Calculated properties

With r²SCAN, we obtain for MAX-phase CGaV2 a spectral bandwidth of optical hyperbolicity of 0.00 eV, a metric chroma (C*) of 2, a perceptual lightness L* of 76, an a* value of -2, a CIE 1976 colour parameter b* of -1 and a plasma energy (minimum over polarisation directions) of 2.77 eV.